| formula | symmetry | system | functional | remark | result |
|---|---|---|---|---|---|
| HfZrO4 | P-1 | W on Zr's site, an ordered alloy | G₀W₀@r2SCAN + r2SCAN relaxation energies | spin-orbit coupling matters here, and is left out; less sure for a partly filled d or f shell; the host's gap may be too narrow; not converged with the cell's size; not checked against measurements | transition level ε(+1/+2) measured from the VBM 2.87 eV |
| MgO | Fm-3m | Na on Mg's site next to a vacancy of O, in its lowest form at each charge | DD-r2SCAN | not checked against measurements | transition level ε(−1/0) measured from the VBM 5.72 eV; rate of change with pressure of E_T − E_V for the (0/-1) level 9 meV/GPa; pressure derivative of the (0/-1) level depth below the conduction-band minimum 56 meV/GPa |
| vacancy on an inner site of S in free-standing monolayer TiS3 | - | - | dielectric-dependent range-separated hybrid r2SCAN | a shallow level, mostly set by the cell's size; depends on the cell's size; the same atoms are lower as another defect; such values missed their lab check | transition level ε(0/+1) measured from the VBM 0.91 eV; transition level ε(0/+1) measured down from the CBM 0.60 eV; position of the +1/0 defect transition level relative to E_vac -5.12 eV |
| cubic Y2O3 | Ia-3 | interstitial Cu | DFT-HSE06 | a lower state may be missing; the guest may have taken a host atom's site; the carriers may be the host's own; less sure for a partly filled d or f shell; the host's gap may be too narrow; this method missed its lab check | transition level ε(−1/+1) measured from the VBM 4.61 eV; transition level ε(−1/+1) measured down from the CBM 1.05 eV |
| in-plane Mo_Te + V_Te pair in a suspended 2H-MoTe₂ monolayer | - | - | r2SCAN+rVV10 + SOC | the same atoms are lower as another defect; such values missed their lab check | transition level ε(0/+1) measured from the VBM -0.01 eV; transition level ε(0/+1) measured down from the CBM 1.05 eV; position of the +1/0 defect transition level relative to E_vac -4.96 eV; transition level ε(−1/0) measured from the VBM 0.62 eV; transition level ε(−1/0) measured down from the CBM 0.42 eV; position of the 0/-1 defect transition level relative to E_vac -4.32 eV |
| monoclinic HfO2 | P21/c | interstitial B, net spin 1 μB at charge 0 and 0 μB at charge -1 | HISS | one charge is never the lowest (negative U); this method missed its lab check | transition level ε(−1/0) measured from the VBM 5.48 eV; transition level ε(−1/0) measured down from the CBM 1.10 eV |
| Mo_i in amorphous Zn₂SiO₄ | - | lowest-energy site per supercell, averaged over supercells | DD-PBE0 on r2SCAN geometries | not checked against measurements; a learned potential made the glass; charge or spin leaves the guest in some cells; an electronic state is unsure | transition level ε(0/+1) measured from the VBM 4.71 eV |
| W at the S site of a free-standing 2H-phase Janus WSSe monolayer | - | - | rev-vdW-DF2 | such values missed their lab check | transition level ε(−1/0) measured from the VBM 1.41 eV; transition level ε(−1/0) measured down from the CBM 0.33 eV; position of the 0/-1 defect transition level relative to E_vac -4.23 eV |